DFT results

When a surface Al atom (bonded to F and 3 O; 1.6 Å below the adsorbate-free surface's top heavy atom) beside intact adsorbed ClF3 on amorphous Al2O3 surface with F at an areal density of 7.2 atoms/nm² (adsorbed at a surface density of 0.90 × 10¹⁴ per cm²) is calculated with HSE06 ΔSCF on r2SCAN+rVV10 geometries (remark: its lab check passed, but had no case like this; one small patch, and a learned potential made the glass; the surface is metastable, as it has a lower form; partly dissociated, with a bond stretched by over 18%; its calibration, in a metal, may not carry over; a bond of the surface opens), the Al 2p3/2 core ionization energy (relative to the vacuum level of the surface with no adsorbate, calibrated using one experimental peak) is 81.10 eV.
When a surface Al atom (bonded to 3 N, and to Cl of the adsorbate; 0.1 Å below the adsorbate-free surface's top heavy atom) beside reacted SiH2Cl2 (split into ClH2Si (on Al and N) and Cl (on Al)) on bare (10-10) face of AlN (adsorbed at a surface density of 1.08 × 10¹⁴ per cm²) is calculated with PBEsol ΔSCF on r2SCAN+rVV10 geometries (remark: its lab check passed, but had no case like this; its calibration, in a metal, may not carry over; other products may be lower), the Al 2p3/2 core ionization energy (relative to the vacuum level of the surface with no adsorbate, calibrated using one experimental peak) is 77.93 eV.